Computed values

## C$_2$GeSi$_3$ (space group Cmc2$_1$)
RPA@r²SCAN results
E$_{form}$: 0.02 eV per atom

## Zr5Sc3Fe2Co6 (space group C2)
DFT (PBEsol) results
remark: doubtful: it relaxed to a cell whose proportions differ from the given one's by over 8%
E$_{form}$: -0.32 eV per atom

## AgCdIn$_2$NaS$_6$Zn (space group Pm)
DFT (PBEsol) results
E$_{form}$: -0.64 eV per atom

## Sr2Pt2Sb3As (space group Amm2)
DFT (PBEsol) results
E$_{form}$: -0.78 eV per atom

## BiCs$_2$I$_6$In (space group R$\bar{3}$)
PET-OMat-S (machine-learned potential) results
E$_{form}$: -1.06 eV per atom

## Ir2InGa (space group P4/mmm)
r²SCAN+SOC results
E$_{form}$: -0.27 eV per atom

## Ca$_3$Mg$_4$ (space group P6$_3$/m)
hybrid DFT (HSE06) results
remark: doubtful: it includes the strain energy of another functional's geometry
E$_{form}$: -0.01 eV per atom

## Li2Cd2Ag (space group P4/m)
WC results
remark: doubtful: it includes the strain energy of another functional's geometry
E$_{form}$: -0.25 eV per atom

## Ca2Ag6Zn (space group P-3m1)
PET-MAD-S 1.6 (machine-learned potential) results
E$_{form}$: -0.20 eV per atom

## Co$_2$Ni$_2$Ru$_3$ (space group R$\bar{3}$m)
DFT (r2SCAN) results
E$_{form}$: 0.21 eV per atom

## B$_3$TaTi (space group Cmcm)
DFT (PBEsol) results
E$_{form}$: -1.01 eV per atom

## AgCl$_8$Cu (space group C2)
r²SCAN+rVV10 results
E$_{form}$: -0.40 eV per atom